Simulation summary

| Crystal | Symmetry | System | lab value | Method | Work function [eV] |
|---|---|---|---|---|---|
| Ba2Ir3MnO12 (10-11) surface | R-3m | O termination above 2 O | - | r²SCAN | 5.50 |
| PtSeSn (100) surface | Pca21 | SnSe termination above 2 Pt | - | r²SCAN | 4.80 |
| AlTe4Y5 (100) surface | I4/m | half a layer of YTe termination above Te | - | r2SCAN+rVV10 | 2.97 |
| L10 FePd (001) surface | P4/mmm | Fe termination above Pd | - | r²SCAN | 4.38 |
| CoNdSi3 (101) surface | I4mm | Si termination above Si and Co | - | r²SCAN | 4.78 |
| MgPtSr (001) surface | Pnma | Sr termination above Pt | - | r²SCAN | 2.48 |
| ordered Hf0.5Zr0.5N (10-11) surface | R-3m | Zr termination above N | - | r²SCAN | 3.37 |
| Fe2Hf3Si3 (001) surface | Cmcm | HfSi termination above Hf | - | r²SCAN | 3.89 |
| FeScSi (101) surface | Pnma | ScSi termination above Sc | - | r²SCAN | 3.34 |
| hcp Ho (10-10) surface | - | Ho termination above Ho | Ho (P63/mmc): work function 3.09 eV (thermionic) | r²SCAN | 3.34 |
| As2CaNi2 (001) surface | I4/mmm | Ca termination above As | - | r²SCAN | 2.35 |
| N2OZr8 (001) surface | C2/m | O termination above Zr4N | - | r²SCAN | 3.52 |
| CoSi2Y (110) surface | Cmcm | Y termination above Si | - | r²SCAN | 3.26 |
| LaNiSi (001) surface | I41md | Ni termination above Si | - | r²SCAN | 4.37 |
| CuGa4PtSc2 (001) surface | Amm2 | Sc termination above 2 Ga and Pt | - | r²SCAN | 3.60 |
| Tm3Al2 | P42/mnm | (100) surface, ending in 2 Tm over 2 Al | - | r²SCAN | 3.28 |